{"formula": "InP", "sg": "F-43m", "case": "antiphase boundary on (110), after sliding sideways from the ideal structure, under 2% compressive biaxial strain in the plane, repeated every 30 Å", "xc": "TASK on r2SCAN geometries", "remark": "not checked against measurements", "calculated band gap narrowing [eV]": 0.459, "valence band edge relative to the perfect crystal's [eV]": 0.340, "conduction band edge relative to the perfect crystal's [eV]": -0.119}
{"formula": "4H-SiC", "sg": "P63mc", "case": "S migration by the interstitial mechanism, path: the lowest for long-range travel within one plane, charge 0", "xc": "DFT (PBEsol)", "remark": "a rival form or path lies close; not checked against measurements", "migration volume (positive if pressure raises the barrier) [Å³]": 0.9, "slope of the migration barrier with tensile biaxial strain in the (001) plane [meV/%]": -11, "slope of the migration barrier with tensile strain under uniaxial stress along [100] (minimum over orientations) [meV/%]": -7, "slope of the migration barrier with tensile strain under uniaxial stress along [100] (maximum over orientations) [meV/%]": 1}
{"formula": "the gas-phase ion-pair formation e⁻ + CH2FBr → CH2Br⁺ + F⁻ + e⁻", "xc": "ωB97M-V//ωB97X-D3(BJ)", "remark": "not checked against measurements", "thermochemical threshold energy at 0 K [eV]": 9.92}
{"formula": "the reaction RuCl(CO)2* → Ru(CO)2* + Cl* on Ru/Si-terminated CsCl-type RuSi(110)", "xc": "RPBE//rev-vdW-DF2", "remark": "the saddle is mainly another motion than the bond's breaking", "activation barrier from the adsorbed reactant [eV]": 0.40}